First-principles data

Task: estimate the PBE result for a CaMg<sub>2</sub>Sb<sub>2</sub>(0001) slab (space group P-3m1, No. 164) (d<sub>slab</sub> = 22.7 Å).
Answer: mean NN distance 2.924 Å, geometric slab thickness excluding atomic radii 20.27 Å and shortest nearest-neighbor distance 2.772 Å

Q: What does PBE give for Sc<sub>2</sub>YInO<sub>6</sub> (space group R3, No. 146)?
A: The CBM effective mass is 0.53 m_e.